Simulation summary

Q: What does r²SCAN give for the B-Ga pair (B_Ga–Ga_i) in gallium nitride (in the q = +1 charge state) (remark: such values missed their lab check, which had only other elements)?
A: The initial-state Ga 2p binding-energy shift from the perfect crystal (one atom 1.9 Å from the defect's centre) is 0.62 eV, the initial-state Ga 2p binding-energy shift from the perfect crystal (mean over 2 atoms 2.4 Å from the defect's centre) is 0.97 eV, the initial-state Ga 2p binding-energy shift from the perfect crystal (one atom 2.5 Å from the defect's centre) is 0.87 eV, the initial-state Ga 2p binding-energy shift from the perfect crystal (one atom 3.1 Å from the defect's centre) is 0.52 eV and the initial-state Ga 2p binding-energy shift from the perfect crystal (one atom 3.5 Å from the defect's centre) is 0.39 eV.